one N atom replacing one O atom in amorphous Ga-Zn oxide (Ga:Zn atomic ratio 1:2) / DD-PBE0 (remark: a learned potential made the glass; not checked against measurements, and a related check on crystals missed) / standard deviation over sites of the Fermi level at which charge states +1 and -1 have equal formation energy: 0.27 eV / intersite standard deviation of the height of the (+1/-1) level above the top of the valence band: 0.29 eV
interstitial H in amorphous In-Mg-O with an In/Mg atomic ratio of 5/1 / DD-PBE0 (remark: a learned potential made the glass; not checked against measurements; some of its traps are shallow in r2SCAN, and may ionise in a larger cell) / standard deviation over sites of the Fermi level at which charge states +1 and -1 have equal formation energy: 0.21 eV / transition energy E(+1/-1), standard deviation over sites, after any downhill jump in each charge state: 0.22 eV
a-SnO2:H_i / DD-PBE0 (remark: a learned potential made the glass; not checked against measurements; some of its traps are shallow in r2SCAN, and may ionise in a larger cell) / standard deviation over sites of the Fermi level at which charge states +1 and -1 have equal formation energy: 0.25 eV / transition energy E(+1/-1), standard deviation over sites, after any downhill jump in each charge state: 0.28 eV